We ran r2SCAN on the 72 Ga atoms in amorphous Ga2O3 (defect-free, quenched sample 4) (remark: such values missed their lab check; a learned potential made the glass) and found that its absolute gallium-71 quadrupolar coupling C_Q averaged over all gallium atoms is 16.0 MHz, its average magnitude of C_Q(⁷¹Ga) for the 34 Ga atoms bonded to 4 O is 16.1 MHz, its average magnitude of C_Q(⁷¹Ga) for the 33 Ga atoms bonded to 5 O is 16.2 MHz and its average magnitude of C_Q(⁷¹Ga) for the 5 Ga atoms bonded to 6 O is 15.3 MHz.